First-principles data

## a-Ga-Zn-O (cation ratio Ga:Zn = 1:5), O atom (bonded to 3 Zn; 3.54 Å from the defect) at interstitial H (charge +1; as a hydroxyl; nearest metals Ga at 2.3 Å, Zn at 2.6 Å, Ga at 2.7 Å, Zn at 2.9 Å and Zn at 3.1 Å)
r2SCAN results
remark: not checked against measurements; a learned potential made the glass; without the cell's charged background, about 0.2 eV higher per unit of positive charge; with the core hole its sign may differ
initial-state O 1s core-level binding energy shift relative to the O average in the defect-free film: -0.99 eV
initial-state O 1s core-level binding energy shift relative to the same atom in the defect-free structure: 0.07 eV